DFT results

LAK on r2SCAN geometries predicts that an O atom (bonded to 1 In and 2 Zn; 2.98 Å from the defect) at interstitial H (charge -1; as a hydroxyl; nearest metals Zn at 2.5 Å, Zn at 2.5 Å, Ga at 2.7 Å, In at 2.9 Å and Ga at 3.0 Å) in InGaZnO4 (amorphous) (remark: such values missed their lab check; a learned potential made the glass; it may ionize in a larger cell; metals trap two of the electrons, and in HSE06 such forms are almost never as stable as charge +1) has a ¹⁷O C_Q of 4.01 MHz.